Calculated properties

[DFT (r2SCAN)] cubic Sr4Sb6O19 (I23, No. 197) (remark: without LO-TO splitting): highest phonon wavenumber at q = 0 (without LO–TO splitting) = 782 cm-1
[r²SCAN+U] Fe3B7O14 (Cc) (remark: without LO-TO splitting): highest phonon wavenumber at q = 0 (without LO–TO splitting) = 1403 cm-1
[DFT (r2SCAN)] orthorhombic LaNi2Al5 (Immm, No. 71) (remark: without LO-TO splitting): highest phonon wavenumber at q = 0 (without LO–TO splitting) = 443 cm-1
[DFT (r2SCAN)] triclinic CaCuIrO5 (P1, No. 1) (remark: without LO-TO splitting): highest phonon wavenumber at q = 0 (without LO–TO splitting) = 725 cm-1